| Compound | Space group | Functional | Wire-grid extinction ratio at 193 nm [dB] | Wire-grid transmittance at 193 nm [%] |
|---|---|---|---|---|
| LaYAu$_2$ | Amm2 | Meep, on r2SCAN | 20.9 | 28 |